First-principles data

Cd$_{3}$Hg$_{3}$Be$_{5}$ZnS$_{12}$ [P31m], (0001)-plane biaxial strain: -1.5% by GLLB-SC => m$_{e}$* 0.23 m0